{"formula": "nickel disilicide", "sg": "I4/mmm", "case": "Ni-site Al, under -0.75% of biaxial strain in the (001) plane, 1 in 8", "xc": "TPSS", "density of states within about 0.4 eV of the Fermi energy [states/eV per atom]": 0.312}
{"formula": "lead titanium oxide", "sg": "P21/m", "xc": "HSE06+D3", "electron effective mass m* [m0]": 0.73}
{"formula": "AlPtRhMn(110) surface", "sg": "F-43m", "case": "8.6 Å film", "xc": "DFT-PBEsol", "mean nearest-neighbour distance [Å]": 2.560, "vertical distance between the film's topmost and bottommost nuclei [Å]": 6.674, "shortest interatomic distance [Å]": 2.491}
{"formula": "CaOCl", "sg": "C2/m", "case": "free-standing 2D crystal, 3 layers", "xc": "HISS", "electron affinity χ [eV]": 2.96}